Computed values

1. AsH3 on the (101) surface of α-cristobalite SiO2 carrying 4.9 F atoms per nm², coverage 0.61 × 10¹⁴ cm⁻², molecular state: rev-vdW-DF2//r2SCAN+rVV10 (remark: not checked against measurements) E_ads (negative for stable adsorption) -0.19 eV